Simulation summary

Ba₂MgRh₂ (Immm, no. 71) by r2SCAN -> wavelength (dip in reflectance) 520 nm, reflectance (dip in reflectance) 45 %
Ba₃IrZn (P2₁/m, no. 11) by r²SCAN+rVV10 -> wavelength (dip in reflectance) 650 nm, reflectance (dip in reflectance) 42 %